YCoAsH (space group P4/nmm) / DFT (r2SCAN) / volume: 13.9 Å³/atom
K5AsS4Br2 (space group Amm2) / r2SCAN+rVV10 / ⟨q_Bader⟩(K): 0.83 e / ⟨q_Bader⟩(As): 1.23 e / ⟨q_Bader⟩(S): -0.93 e / ⟨q_Bader⟩(Br): -0.84 e
GeSbSe2I (space group C2/m) / r2SCAN+rVV10 / average QTAIM atomic volume of Ge: 18.2 Å3 / average QTAIM atomic volume of Sb: 24.5 Å3 / average QTAIM atomic volume of Se: 29.2 Å3 / average QTAIM atomic volume of I: 40.5 Å3
TaCu4Au (space group F-43m) / DFT (r2SCAN) / bandgap pressure coefficient αP: 4.5 meV/GPa / calculated band gap volume deformation potential: -0.90 eV / calculated direct-gap volume deformation potential aV: -1.58 eV / bulk modulus: 198 GPa